Calculated properties

a shorted capacitor of tetragonal (P4mm) BaTiO3 (001) on SrO-ended SrRuO3(001) and under Pd(001), 17 cation planes thick, ending in TiO2, cubic perovskite SrRuO3 and fcc Pd strained to fit the film, abrupt single-domain model, polarized away from the top interface, planes counted from the interface that the polarization points away from | r²SCAN+rVV10 (remark: not checked against measurements) | average atoms-in-molecules (AIM) charge per cation in cation layer 13: 2.29 e | average atoms-in-molecules (AIM) charge per cation in cation layer 14: 1.56 e | average atoms-in-molecules (AIM) charge per cation in cation layer 15: 2.29 e | average atoms-in-molecules (AIM) charge per cation in cation layer 16: 1.56 e | average atoms-in-molecules (AIM) charge per cation in cation layer 17: 2.28 e
short-circuited V/PbZr0.5Ti0.5O3/V heterostructure (tetragonal P4mm film, all layers (001)-oriented), 16 cation planes thick, ending in (Zr,Ti)O2 below and PbO above, ordered alloy, bcc V strained to fit the film, single domain, polarized toward the top interface, planes counted from the interface that the polarization points away from | r²SCAN+rVV10 (remark: not checked against measurements; the electrode is strained by up to 5.3%) | average atoms-in-molecules (AIM) charge per cation in cation layer 13: 2.45 e | average atoms-in-molecules (AIM) charge per cation in cation layer 14: 1.39 e | average atoms-in-molecules (AIM) charge per cation in cation layer 15: 2.45 e | average atoms-in-molecules (AIM) charge per cation in cation layer 16: 0.47 e